1. hexagonal CmCl3 in No. 176, (0001) slab, film 10.3 angstroms in thickness: DFT-r2SCAN surface energy per unit area 0.41 J/m2